DFT results

r²SCAN gives Ge1 Ni8 Sc3 in R3m an electron occupation of the 4p subshell per germanium atom of 3.1 and an E$_F$-referenced center of mass of the occupied Ge 4p partial DOS of -4.07 eV.
r2SCAN+rVV10 gives ordered Cd$_{0.5}$Zn$_{0.5}$Te in R3m a bulk/shear modulus ratio of 2.59, a longitudinal wave speed c$_L$ of 3.49 km/s, a transverse acoustic velocity of 1.76 km/s, an average acoustic velocity of 1.98 km/s, a T$_D$ of 187 K and a theoretical minimum κ$_L$ of 0.39 W/mK.
r2SCAN+rVV10 predicts that CaAu2SnS4 in I222 has a Bader volume averaged over Ca sites of 15.1 Å³, a Bader volume averaged over Au sites of 26.4 Å³, a Bader volume averaged over Sn sites of 17.5 Å³ and a Bader volume averaged over S sites of 27.3 Å³.
r²SCAN gives Fe4AgAl5 in P4/mmm an elastic constant C$_{11}$ of 183 GPa, an elastic constant C$_{12}$ of 76.8 GPa, an elastic constant C$_{13}$ of 87.0 GPa, an elastic constant C$_{33}$ of 187 GPa, an elastic constant C$_{44}$ of 101 GPa and an elastic constant C$_{66}$ of 133 GPa.